(11-20) Pb3CdS4 surface (#166), 6.1 Å thick layer; DFT-HSE06; calculated smallest direct gap: 1.005 eV
MgCd3HgTe5 (Imm2), (100) surface, 4.7 Å film; DFT-PBE; calculated smallest direct gap: 1.606 eV
orthorhombic Sb2Se3 (#62), isolated sheet, 1L nanosheet; PBE0@PBE; calculated smallest direct gap: 2.044 eV [experimental value: bulk Sb2Se3 (orthorhombic, Pnma): smallest direct gap 1.17 eV (298 K)]
(010) Sn2SiGe3 surface (#8), H-capped slab of thickness 4.3 Å; DFT-HSE06; calculated smallest direct gap: 2.697 eV